Task: estimate the r2SCAN with HSE06 band edges result for the Al self-interstitial (Al_i) in alpha-AlF3 [No. 167] (remark: further charges may be stable).
Answer: PL band width W(300 K) for hole capture by the +2 state 1.09 eV